{"formula": "LuO7ScSi2", "sg": "C2", "case": "-0.8% equibiaxial strain in (010)", "xc": "r²SCAN", "calculated band gap Eg [eV]": 5.40}
{"formula": "HO3PSn", "case": "two-dimensional crystal, +0.75% in-plane uniaxial strain perpendicular to the shortest lattice vector", "xc": "GGA-PBEsol", "conduction band minimum below the vacuum level [eV]": 2.02}
{"formula": "BiCu2Sn", "sg": "P-6m2", "xc": "PET-OMat-S (machine-learned potential)", "formation energy from the elements [eV per atom]": 0.06}
{"formula": "B2CoFe2Ni", "sg": "Pma2", "case": "+1% equibiaxial strain in (001)", "xc": "GGA-PBEsol", "N(E) within ~0.4 eV of EF [states/eV per atom]": 0.894, "electron spin polarization in an energy window around EF [%]": -30.52, "largest local magnetic moment (spin contribution) [μB]": 1.793, "E_strained − E_unstrained [meV/atom]": 1.928, "half-trace of the in-plane stress tensor (compression negative) [GPa]": 3.855}
{"formula": "FeOsBi2I2", "sg": "P2/m", "case": "+3% biaxial strain in the (100) plane, other dimensions held", "xc": "GGA-PBEsol", "mean nearest-neighbour (NN) spacing [Å]": 2.663, "smallest first-neighbour distance of iron [Å]": 2.597, "longest center-to-vertex distance in the Fe coordination polyhedron [Å]": 2.774}
{"formula": "EuZn3Si3", "sg": "P63/mmc", "xc": "PBE+U", "formation energy from the elements [eV per atom]": 0.09}
{"formula": "Cd5S3Se3Zn", "sg": "P3m1", "xc": "Stillinger-Weber (force field)", "minimum optical phonon frequency ω_min at the Γ point (imaginary modes negative) [cm⁻¹]": 39.37}
{"formula": "Ti (titanium)", "sg": "Fm-3m", "xc": "GGA-PBE", "remark": "doubtful: it includes the strain energy of another functional's geometry", "E − E(P6/mmm) [meV/atom]": 63.35}